First-principles data

Formula & Symmetry & System & Functional & Remark & Theoretical bandgap energy [eV] \\
\hline
monoclinic Ge$_2$CO$_6$ & C2 & - & HSE06@PBE & - & 5.69 \\
cubic Li$_3$TaSe$_2$Te$_2$ & F$\bar{4}$3m & - & GGA-PBEsol & - & 2.06 \\
hexagonal Ti$_3$P$_2$S$_3$ & P$\bar{6}$2m & -1% (0001) biaxial strain & GGA-PBE & - & 0.00 \\
trigonal ordered W$_{0.75}$Mo$_{0.25}$STe & P3m1 & +2% (0001) biaxial strain & LDA+SOC & - & 0.00 \\
orthorhombic hafnium zirconium niobium nitride Hf$_2$ZrNb$_2$N$_5$ & Immm & - & GGA-PBEsol & - & 0.00 \\
natrite (Na$_2$CO$_3$) & - & +2% strain applied along the [001] axis & HSE06@PBE & - & 5.81 \\
Sb2AsPO8 & C2 & - & PBE0@PBE & - & 5.44 \\
hexagonal magnesium cadmium sulfide MgCd$_2$S$_3$ & P6$_3$mc & - & r²SCAN & - & 1.93 \\
monoclinic ZnSiO$_3$ & C2/m & +1% strain applied along the [010] axis & PBE0@PBE & - & 5.30 \\
tetragonal lanthanum scandium aluminum oxide La$_2$ScAlO$_6$ & I4/m & +3% (001) biaxial strain & HSE & - & 5.14 \\
orthorhombic GaIn$_2$AsSb$_2$ & Imm2 & - & TPSS & - & 0.00 \\
cubic intermetallic FePtNi$_2$ & F$\bar{4}$3m & - & r²SCAN & doubtful & 0.00 \\